Calculated properties

Ga₂In₂Se₃Te, neutral Se monovacancy (V_Se) (site 3 of 3) in a sheet, supercell size: 32 atoms by GGA-PBEsol (remark: doubtful) → VBM depth below vacuum 5.54 eV
La2Pt3AgGe4 (P-4m2), neutral Ge vacancy (site 2 of 3), 30-atom cell, from the pure elements by HSE06 hybrid DFT (remark: doubtful: it includes the strain energy of another functional's geometry) → E_form 1.71 eV
tetragonal ZrV₄Ru₅ intermetallic (P4/mmm), (110) facet, film 4.2 angstroms in thickness by HSE06 hybrid DFT → work function 4.50 eV
rhombohedral NaCrSe₂ (sodium chromium selenide) (R3m), substitutional S on the Se site (S_Se) (site 2 of 2), substitution level 1/14 by GGA-PBEsol → calculated max. energy gap near EF 0.691 eV, calculated HOMO-LUMO energy gap ΔEHL 0.691 eV
orthorhombic CaLa₅Au₆ intermetallic (Immm), (001) facet, film 15.7 angstroms in thickness by GGA-PBEsol (remark: doubtful) → D(E) averaged from about 0.2 eV below to about 0.2 eV above EF 0.765 states/eV per atom
stannite copper cadmium tin sulfide (I4̄2m), substitutional As on the Sn site (As_Sn), substitution level 1/4 by rev-vdW-DF2 → calculated HOMO-LUMO energy gap ΔEHL 0.000 eV
hexagonal NaZnP (sodium zinc phosphide) (P6₃/mmc), substitutional Li on the Zn site (Li_Zn), substitution level 1/8 by SevenNet-0 (machine-learned potential) → substitution energy -0.01 eV
hexagonal Sc₃Ru₂IrAl₃ intermetallic (P6̄2m) by HSE06 hybrid DFT → D(E) averaged from about 0.2 eV below to about 0.2 eV above EF 0.523 states/eV per atom